Calculated properties

r2SCAN+U run on trigonal PbCrAsO6 (P312, No. 149) finished: energy of formation = -1.57 eV per atom
DFT (r2SCAN) run on monoclinic Co2ZnB (C2/m, No. 12) finished: energy of formation = -0.13 eV per atom
r2SCAN+rVV10 run on Sr4BiAs2 (I-42d) finished: energy of formation = -1.22 eV per atom
DFT (r2SCAN) run on tetragonal Mg2Au5Ga (I4/mmm, No. 139) finished: energy of formation = -0.36 eV per atom
DFT (r2SCAN) run on orthorhombic La2Co2Ag (Cmmm, No. 65) finished: energy of formation = -0.09 eV per atom
DFT (r2SCAN) run on monoclinic Ac3Tc2O10 (C2/m, No. 12) finished: energy of formation = -2.75 eV per atom
r2SCAN+rVV10 run on monoclinic Mg2In5Bi4 (P2/m, No. 10) finished: energy of formation = 0.01 eV per atom
DFT (r2SCAN) run on hexagonal Ti4GaSn (P-6m2, No. 187) finished: energy of formation = -0.40 eV per atom